DFT results

According to r2SCAN, VMn<sub>6</sub>Ge (space group P4/mmm) has an optical reflectivity R at 450 nm of 44 %, an optical reflectivity R at 550 nm of 43 %, an optical reflectivity R at 633 nm of 48 % and an optical reflectivity R at 650 nm of 48 %.
At the r2SCAN level, CsZnBP<sub>2</sub>O<sub>8</sub> (space group P-1) shows an electron effective mass at 25° from the normal to the ac plane of 0.54 m_0, an effective mass of electrons at an angle of 11° to [1−11] of 0.55 m_0 and an effective mass of electrons at an angle of 19° to [10−1] of 0.62 m_0.